Computed values

formula  symmetry  system  theory  remark  result
BSSe  P-1  -  r²SCAN+D3(BJ)  -  lattice constant a 4.125 Å; lattice constant b 5.692 Å; lattice constant c 6.270 Å
YbCrO3  Pnma  -  r2SCAN  4f levels left out; 4f moments left out  computed widest gap near the Fermi level 2.198 eV; computed gap between filled and empty levels 2.198 eV
BiGaSn2  I-42d  -  r2SCAN  -  bulk modulus 42 GPa
Mn3Nb6O11  P-3m1  neutral point defect V_O (next to 4 Nb), pure-element reservoirs, 40-atom supercell  PBEsol  not the ground state  defect formation energy 6.32 eV